Computed values

crystal & symmetry & case & method & remark & energy of substitution [eV] \\
\hline
KAgF$_{6}$ & R-3m & Au$_{Ag}$, sublattice concentration 1/4 & MACE-MPA-0 (machine-learned potential) & - & -1.30 \\
KPO$_{2}$F$_{2}$ (potassium difluorophosphate) & Pnma & As$_{P}$, sublattice concentration 1/4 & DFT (r2SCAN) & - & 4.05 \\
MnCN$_{2}$ (manganese carbodiimide) & R-3m & S$_{N}$, sublattice concentration 1/16 & hybrid DFT (HSE06) & doubtful: it includes the strain energy of another functional's geometry & 3.61 \\
MgZn$_{2}$O$_{3}$ & P3m1 & Li$_{Zn}$ (site 4 of 4), sublattice concentration 1/16 & PET-OMat-S (machine-learned potential) & - & -0.07 \\
NbPtSi & Pnma & Ag$_{Pt}$, sublattice concentration 1/8 & TM & doubtful: it includes the strain energy of another functional's geometry & 2.08 \\
BaAg$_{2}$BSe$_{4}$ & I-42m & C$_{B}$, sublattice concentration 1/4 & rev-vdW-DF2 & doubtful: it includes the strain energy of another functional's geometry & 2.45 \\
La$_{2}$IrPt$_{3}$Si$_{4}$ & P-4m2 & Ga$_{Pt}$ (4-fold site), sublattice concentration 1/12 & r²SCAN+rVV10 & - & 1.49 \\
Ca$_{2}$Pt$_{3}$CuGa$_{4}$ & P-4m2 & La$_{Ca}$, sublattice concentration 1/8 & hybrid DFT (HSE06) & - & -0.78 \\
AgInSn$_{2}$ & P4/mmm & Pb$_{Ag}$, sublattice concentration 1/9 & PET-OMat-S (machine-learned potential) & - & 0.44 \\
SiC2N4 & Pn-3m & Be substituting for C, 1 in 16 & DFT (LDA) & doubtful: it includes the strain energy of another functional's geometry & 2.89 \\
HfTi2SnS8 & P3m1 & As substituting for S (site 6 of 8), 1 in 24 & optB88-vdW & doubtful: it includes the strain energy of another functional's geometry & 2.14 \\
Ca$_{3}$RhZn$_{3}$ & P-1 & Zr$_{Ca}$ (8-fold site), sublattice concentration 1/12 & hybrid DFT (HSE06) & - & 0.09 \\
A15 Ti$_{3}$Pt & - & In$_{Ti}$, sublattice concentration 1/24 & DFT (r2SCAN) & - & 0.48 \\
LaSc$_{2}$Ni & P4/mmm & Co$_{Ni}$, sublattice concentration 1/8 & AM05 & doubtful: it includes the strain energy of another functional's geometry & 0.23 \\
La$_{2}$Zn$_{3}$Ga$_{4}$Sn & C222 & Lu$_{La}$, sublattice concentration 1/6 & DFT (r2SCAN) & - & 1.37 \\
Al$_{3}$N$_{2}$P & Cm & Si$_{Al}$ (site 5 of 6), sublattice concentration 1/36 & MACE-MPA-0 (machine-learned potential) & - & 0.62 \\
IrGe$_{4}$ & P3$_{1}$21 & Fe$_{Ir}$, sublattice concentration 1/6 & AM05 & doubtful: it includes the strain energy of another functional's geometry & 0.79 \\
MgPb4S2Se3 & Cm & Sb substituting for Pb (site 4 of 4), 1 in 12 & mBEEF & doubtful: it includes the strain energy of another functional's geometry & 1.72 \\
Li$_{2}$BaMg$_{2}$Si$_{2}$ & R-3m & Au$_{Li}$, sublattice concentration 1/14 & BLYP & doubtful: it includes the strain energy of another functional's geometry & -0.28 \\
PdCuAl2 & Fm-3m & Au substituting for Pd, 1 in 8 & optB88-vdW & doubtful: it includes the strain energy of another functional's geometry & 1.18 \\
UNiB$_{4}$ & I4/mmm & P$_{B}$ (3-fold site), sublattice concentration 1/32 & DFT (LDA) & doubtful: it includes the strain energy of another functional's geometry & 0.47 \\
HfSn$_{3}$Se$_{8}$ & P-1 & S$_{Se}$ (site 1 of 4), sublattice concentration 1/16 & DFT (LDA) & doubtful: it includes the strain energy of another functional's geometry & -0.54 \\
MgCuVO$_{4}$ & Cmcm & Cl$_{O}$ (4-fold site), sublattice concentration 1/16 & r²SCAN+rVV10 & - & 2.68 \\
YPdAs & P4/nmm & P$_{As}$, sublattice concentration 1/8 & DFT (r2SCAN) & - & -0.06 \\